Simulation summary

With r²SCAN, we obtain for N on S's site next to W on Mo's site in 2H-MoS2 (space group P63/mmc) (2H polytype, at the measured lattice, charge -1, Cs symmetry) a bond length N-W (at the defect) of 1.998 Å and a net spin moment of 0 μB.